Compound & Space group & System & Method & Remark & Result & measured \\
\hline
(010)-oriented Hf₈C₄N₃ surface & C2/m & - & r2SCAN & on the Hf2CN side of (010), with the saddle 0.72 eV below the gas & dissociative adsorption barrier of gas-phase H₂O (r2SCAN) 0.00 eV & - \\
La₁₁Rh₄Ga₉ & Cmmm & - & r2SCAN & - & formation energy from the elements -0.7 eV atom⁻¹ & - \\
Cu32Hg15MnO64 & I-4 & - & r2SCAN+U & the magnetic order is undecided & net magnetic moment μ 0.0 Bohr magnetons per atom & - \\
(011̄8)-oriented ordered Mg₀.₅Hg₀.₅Te surface & R3m & - & r2SCAN+rVV10 & - & specific surface energy 0.4 J m⁻² & - \\
NiRu₁₁O₄₈ & P1 & - & r2SCAN+rVV10 & - & ρ 3.76 g/cm3; E_hull (compound itself excluded from the hull) 197 meV atom⁻¹; crystal binding energy relative to isolated atoms 4.15 eV atom⁻¹ & - \\
Sr₃Ag₂Au₃ & Cmcm & - & r2SCAN+rVV10 & - & mean atomic volume 26 Å³/atom & - \\
CrV₂O₅ & C2/c & - & r2SCAN & - & net magnetic moment μ 0.8 Bohr magnetons per atom & - \\
TbPd₅Ge & P4/mmm & - & PBEsol & - & mean atomic volume 16 Å³/atom & - \\
Zr₄CuN₂ & Cmcm & Sᵢ & r2SCAN & with one N atom pushed out of its site & lattice volume expansion due to a single sulfur interstitial 21.3 Å3 & - \\
Nb6Si5 & Ibam & (031) surface & r2SCAN & - & workfunction 4.0 eV & - \\
B1 lead monosulfide & - & - & r2SCAN & - & bulk modulus 58 GPa & bulk modulus 58.6 GPa (galena, single crystal, 298 K, adiabatic) \\
RbInBi & P4/nmm & - & r2SCAN+rVV10 & - & shear modulus 5 GPa; Young's modulus 13 GPa & - \\
Sr₂NiSi & Amm2 & - & r2SCAN & the magnetic order is undecided & net magnetic moment μ 0.0 Bohr magnetons per atom & - \\
TiVO4 & C2221 & (101) surface & r2SCAN & - & ionization potential (IP) 4.8 eV & - \\
SrMo₅O₈ & P2₁/c & - & r2SCAN & - & net magnetic moment μ 0.0 Bohr magnetons per atom & - \\
VPt5 & Cmmm & - & OFR2 & - & max. atomic moment 0.98 Bohr magnetons; μ_0M_s 0.00 T; Fermi-level spin polarization magnitude 0.00 % & - \\
Pm₁₆TeSe₇O₄₈ & P1̄ & - & HSE06 & 4f levels left out & calculated band gap Eg 4.8 eV & - \\
Sc11GaAl12N24 & Pm & - & HSE06 & - & formation energy from the elements -1.5 eV atom⁻¹ & - \\
Sr3SnO5 & I4/mcm & (100) surface & band alignment in G0W0 (on r2SCAN's bands) & a learned potential puts a cut that couldn't be used 0.15 J/m² lower; the crystal distorts in a learned potential & G0W0 ionization potential of the most stable surface 3.20 eV; one-shot GW electron affinity at the most stable facet -0.25 eV & - \\
ordered Cd₀.₅Zn₀.₅SnSb₂ & I4̄ & Cᵢ & the study of a defect (r2SCAN+rVV10, against HSE06's band edges) & - & defect formation energy at mid-gap under the most favorable growth conditions 4.50 eV; midgap interstitial formation energy E_form relative to the elemental phase 4.50 eV & - \\
BaGa₃Sn & I4mm & - & r2SCAN+rVV10 & - & bulk modulus 52 GPa & - \\
Rh₄Cu & R3̄m & - & r2SCAN & - & bulk modulus 253 GPa & - \\
Cu₄Rh₄(TeO₄)(SO₄)₇ & Cm & - & HSE06 & - & calculated electronic band gap Eg with SOC included 1.87 eV; ρ 3.89 g/cm3; E_hull (compound itself excluded from the hull) 95 meV atom⁻¹ & - \\
Mg₇Zn₅₆GeO₆₄ & Cm & - & r2SCAN & - & formation energy from the elements -1.8 eV atom⁻¹ & - \\